Ce-doped α-Ga2O3 (space group R-3c), 1.56% Ce on the Ga sublattice, 6.5×10²⁰ cm⁻³, regularly spaced neutral dopants, constrained to the pristine r2SCAN cell, no SO coupling | r²SCAN (remark: not checked against measurements; dopant states pin the Fermi level, so the carrier count is an estimate) | calculated average energy above Ev of the dopant-induced gap band in the majority-spin channel 0.09 eV | calculated in-gap impurity band minimum above the VBM (majority spin) 0.07 eV | calculated top of the majority-spin in-gap impurity band relative to the VBM 0.11 eV | fractional occupancy f of the majority-spin impurity band within the gap 100 % | in-gap IB weight on Ce (majority spin, ↑) 6 % | percentage of the dopant-induced majority-spin band in the gap residing on the atoms next to cerium 42 %
the gas-phase protolysis Pt(NH2)Cl(CO)2 + NH3 → Pt(NH2)2(CO)2 + HCl | PBE0-D3(BJ)//ωB97X-D3(BJ) (remark: the same calculation in ωB97M-V missed its lab check on transition metals' reaction enthalpies) | 298 K reaction enthalpy 91.3 kJ/mol
monoclinic ZrO2 (P21/c, No. 14), substitutional Hf on the Zr site neighboring substitutional La on the Zr site (HfZr–LaZr), charge 0, spin 1/2, about C1 symmetry, nucleus: O with 3 Zr at 2.06 to 2.16 Å, 4.96 Å from the atom with the most spin | DD-PBE0 on HSE06 geometries (remark: a lower, rearranged state exists) | isotropic ¹⁷O HFCC -1.86 MHz | electron–nuclear dipolar coupling constant T for ¹⁷O (A∥ = A_iso + 2T) -2.56 MHz | quadrupolar coupling constant χ of oxygen-17 -0.65 MHz | N↑ − N↓ in the atom's Voronoi cell 0.014 electrons
bare C54-TiSi2(001), Cl atom (bonded to Mo) of intact adsorbed MoCl5, coverage 0.64 per nm² | PBEsol ΔSCF on r2SCAN+rVV10 geometries (remark: not checked against measurements; the thin slab distorts; the surface is metastable, as it has a lower form; at best metastable, as a reacted form is lower; a charge-transfer final state, so the main line may lie higher) | Cl 2p3/2 binding energy shift relative to Cl bonded to H in gas-phase HCl (work function of the adsorbate-free surface added) -6.32 eV